Simulation summary

one-shot HSE06 on r2SCAN+rVV10 orbitals and geometries gives a free-standing wurtzite (P6_3mc) AlN(10-10) slab with 6 cation layers (2×1 cell, with 2 HF taken up on each face per 31 Å² cell) (remark: this method missed its lab check; sensitive to the arrangement of H; the k-mesh can miss a band edge) an ionisation energy I from bulk E_v (mean of top and bottom faces) of 9.04 eV. one-shot HSE06 on r2SCAN+rVV10 orbitals and geometries gives a free-standing (001) film of 6 cation layers cut from polar orthorhombic (Pca21) HfO2 (polar axis c, at +3% biaxial strain, bare, faces named by its polarization as cut) (remark: not checked against measurements; the film left that phase as it relaxed, and what it became depends on the search; the k-mesh can miss a band edge) an ionization energy at the positive polar face of 8.34 eV, an IP (P⁻ surface) of 8.35 eV, a χ (P⁺ surface) of 3.01 eV, a χ (P⁻ surface) of 3.01 eV and a computed band gap (counting any surface states) of 5.3 eV. HSE06 on r2SCAN+rVV10 geometries predicts that a free-standing (100) slab of polar orthorhombic (Pca21) Hf0.5Zr0.5O2 with 4 cation layers (polar axis c, Hf and Zr in alternate planes, with 2 × (O replaced by 2 F) on each face per 26 Å² cell) (remark: this method missed its lab check; the k-mesh can miss a band edge) has an ionisation energy I from bulk E_v at the surface with positive bound charge of 10.26 eV and a bulk-referenced IP on the negative side of the polarization of 10.32 eV. HSE06 on r2SCAN+rVV10 geometries predicts that a vacuum-separated ZrO2 (100) slab containing 6 cation planes and constructed from the antipolar orthorhombic structure (space group Pbca) (indexed on a 10.1 × 5.3 × 5.1 Å cell, with 1 × (O replaced by 2 F) on each face per 27 Å² cell) (remark: not checked against measurements; the k-mesh can miss a band edge) has a two-surface average ionization energy (IE) of 9.80 eV, a χ (mean of both faces) of 4.28 eV and a computed band gap (counting any surface states) of 5.5 eV.